Computed values

TiIr2Ga [I4/mmm]
functional: DFT (LDA)
E_f: -0.79 eV per atom

Zn4SSe3 [P3m1], -1.5% biaxial strain in the (0001) plane
functional: GW (G₀W₀@HSE06)
calculated min. direct gap: 3.041 eV

Ga2BN2P [Imm2]
functional: DFT-HSE06
calculated min. direct gap: 2.379 eV

TiZr3Ga2 [Fmm2]
functional: DFT-PBEsol
near-Fermi-level density of states (DOS, window half-width ≈ 0.2 eV): 0.958 states/eV per atom
G_H: 57.17 GPa
modulus of elasticity (Hill average): 147.4 GPa
free-carrier plasma energy averaged over all directions: 3.312 eV
direction-averaged resistivity scaling figure of merit (ρ_0λ): 15.12 10⁻¹⁶ Ω m²
Poisson's ratio (Hill): 0.290

Mg4ZnSe5 [R3m], under an applied pressure of 1.5 GPa
functional: DFT-r2SCAN
remark: without LO-TO splitting
ω_max(Γ): 346 cm⁻¹

In2Sc3N5 [C2/m]
functional: LC-ωPBE
calculated min. direct gap: 7.383 eV

BeCd4Se3Te2 [Imm2], at 3 GPa
functional: DFT-HSE06
mean atomic volume: 27.2 Å³ per atom

Cs2KNa3H4F2 [C2]
functional: DFT-PBEsol
v_t (polycrystal): 1.948 km s⁻¹
Debye temperature derived from elastic moduli: 238.3 K

Zn2ZrN2 [P-3m1], on the lattice of Mg2ZrN2
functional: SG4
near-Fermi-level density of states (DOS, window half-width ≈ 0.2 eV): 0.126 states/eV per atom

ZrTiSi2O8 [Immm]
functional: DFT-PBEsol
G_H: 135.7 GPa
modulus of elasticity (Hill average): 344.5 GPa
Poisson's ratio (Hill): 0.270
longitudinal sound speed in the polycrystalline material: 9.668 km s⁻¹
v_t (polycrystal): 5.428 km s⁻¹

In2Al2PSb3 [R3m]
functional: DFT-PBEsol
remark: without LO-TO splitting
ω_max(Γ): 404 cm⁻¹

GaAl3P3Sb [P3m1]
functional: DFT-HSE06
calculated min. direct gap: 0.584 eV
hole eff. mass (directional harmonic avg.): 0.273 mₑ
G_H: 44.73 GPa
modulus of elasticity (Hill average): 112.6 GPa
elastic stiffness c11: 141.9 GPa
elastic stiffness c12: 48.77 GPa